Task: estimate the DFT-r2SCAN result for HfIr (space group P2_1/m, monoclinic).
Answer: ε2^inter(0.5 eV) 23, ε2^inter(0.75 eV) 29, ε2^inter(1 eV) 33, ε2^inter(1.25 eV) 35, ε2^inter(1.5 eV) 25 and ε2^inter(2 eV) 19

Task: estimate the DFT-r2SCAN result for Ca2Au2Ga (space group C2/m, monoclinic).
Answer: ε2^inter(3 eV) 7.5 and ε2^inter(5 eV) 5.5

Q: What does DFT-r2SCAN give for Y2Zr3Zn2 (space group R3m, rhombohedral)?
A: The ε2^inter(3 eV) is 16 and the ε2^inter(5 eV) is 6.7.

Q: What does r2SCAN+rVV10 give for La2YP3 (space group P-3m1, trigonal)?
A: The ε2^inter(3 eV) is 8.1 and the ε2^inter(5 eV) is 8.2.

Q: What does DFT-r2SCAN give for MoZn5Al8 (space group I-4m2, tetragonal)?
A: The ε2^inter(3 eV) is 24 and the ε2^inter(5 eV) is 6.1.

Task: estimate the DFT-r2SCAN result for Mg2Ni2H5 (space group P4/mmm).
Answer: ε2^inter(3 eV) 7.1 and ε2^inter(5 eV) 4.3

Task: estimate the DFT-r2SCAN result for MgAuGa (space group Pnma).
Answer: ε2^inter(3 eV) 14 and ε2^inter(5 eV) 3.3

Q: What does DFT-r2SCAN give for Sr2MgAu3Ge4 (space group P-4m2, tetragonal)?
A: The ε2^inter(0.5 eV) is 94, the ε2^inter(0.75 eV) is 44, the ε2^inter(1 eV) is 24, the ε2^inter(1.25 eV) is 20, the ε2^inter(1.5 eV) is 15 and the ε2^inter(2 eV) is 8.5.